Calculated properties

Task: estimate the LAK on r2SCAN geometries result for an O atom (bonded to 1 In, 1 Ga and 2 Zn; 3.41 Å from the defect) at an O vacancy (charge 0; the missing O was bonded to 1 Ga and 2 Zn; nearest metals Ga at 1.5 Å, Zn at 1.7 Å, Zn at 2.8 Å, In at 3.1 Å and Ga at 3.6 Å) in amorphous InGaZnO4 of low density (4.75 g/cm³) (remark: such values missed their lab check; a learned potential made the glass).
Answer: C_Q(¹⁷O) 2.56 MHz